Simulation summary

| Compound | Space group | System | Theory | Remark | Result |
|---|---|---|---|---|---|
| Mg3In28CrN32 | P1 | interstitial Cu | r²SCAN | may include the filling of a band | Cu–host binding energy for a single guest atom -1.34 eV |
| ordered In2Se2.5S0.5 | I-4m2 | point defect Cu_{i} | r²SCAN | may include the filling of a band | Cu–host binding energy for a single guest atom 0.01 eV |
| NbO5V | P4/n | point defect Cu_{i} | SCAN | in a cell of 28 atoms | Cu–host binding energy for a single guest atom -0.94 eV; relaxation volume of one Cu interstitial 10.1 Å3 |
| Cr2Zr2TiO12 | C2/c | interstitial Cu | r²SCAN | - | Cu–host binding energy for a single guest atom -0.09 eV; relaxation volume of one Cu interstitial -14.3 Å3; change in total magnetic moment of the cell on adding one Cu atom 1 μB |
| AsLi3S8Zn4 | P-4 | point defect Cu_{i} | r²SCAN | may include the filling of a band | Cu–host binding energy for a single guest atom -0.64 eV |
| MoO3 | I23 | point defect Cu_{i} | SCAN | in a cell of 16 atoms, may include the filling of a band | Cu–host binding energy for a single guest atom -0.09 eV |
| In18MoN20 | Pmn2_1 | point defect Cu_{i} | r²SCAN | may include the filling of a band | Cu–host binding energy for a single guest atom 0.39 eV |